Computed values

With scalar-relativistic r2SCAN, we obtain for a neutral Sc atom interacting with a neutral Hf atom in vacuum (lowest electronic state found, positive if the Hf end is positive) an electric dipole moment μ(r = 0.7 Å) of -0.11 D, an electric dipole moment μ(r = 0.8 Å) of -1.18 D, an electric dipole moment μ(r = 0.9 Å) of -0.34 D, an electric dipole moment μ(r = 1 Å) of -0.10 D, an electric dipole moment μ(r = 1.1 Å) of -0.10 D and an electric dipole moment μ(r = 1.2 Å) of -0.15 D. With r2SCAN ΔSCF on r2SCAN+rVV10 geometries, we obtain for an N atom (in a molecule with no bond to the surface; bonded to 2 C; accepting an H bond from O) of intact adsorbed imidazole on amorphous SiO2 with 4.1 OH per nm² (coverage 0.69 per nm²) (remark: not checked against measurements; one small patch, and a learned potential made the glass; the surface is metastable, as it has a lower form) a core-level N 1s binding-energy shift (relative to N bonded to 2 C in gaseous imidazole) of 0.29 eV, an initial-state part of the N 1s shift (relative to N bonded to 2 C in gaseous imidazole) of 1.21 eV and a final-state (screening) part of the N 1s shift (relative to N bonded to 2 C in gaseous imidazole) of -0.92 eV.